* CsYTe2 [R-3m]: perturbation theory for the dielectric response (r²SCAN) ε∞ (polaron model input) 5.83
* Sr2ZnP2 [Pmmn]: r2SCAN ε∞ (polaron model input) 8.23, static dielectric constant used in the polaron calculation 18.1